Y3Ge4 in Cmcm, (010) surface, ending in half a plane of Ge over Y
functional: DFT-r2SCAN
tensile surface stress averaged over directions: 0.6 N/m

(10-10)-oriented EuAl2Ge2 surface in P-3m1, terminated by a half layer of Eu, with AlGe beneath
functional: DFT-r2SCAN
tensile surface stress averaged over directions: 0.0 N/m

NiPS in P213, (100) surface, ending in PS over 2 Ni
functional: DFT-r2SCAN
tensile surface stress averaged over directions: 3.3 N/m

(210)-oriented TaNiGe surface in Pnma, Ge-terminated, with Ta beneath
functional: DFT-r2SCAN
tensile surface stress averaged over directions: 3.5 N/m

V3Te4 in C2/m, (100) surface, ending in half a plane of V over Te
functional: DFT-r2SCAN
tensile surface stress averaged over directions: -0.2 N/m

(40-1)-oriented Zr2SeS3 surface in C2/m, Se-terminated, with S, Zr and S beneath
functional: r²SCAN+rVV10
tensile surface stress averaged over directions: 0.2 N/m

(001)-oriented YIrGe2 surface in Immm, terminated by a half layer of Y, with 2 Ge beneath
functional: DFT-r2SCAN
tensile surface stress averaged over directions: -0.8 N/m

CoIr4 in I4/m, (110) surface, ending in half a plane of Co over Ir
functional: DFT-r2SCAN
tensile surface stress averaged over directions: 1.8 N/m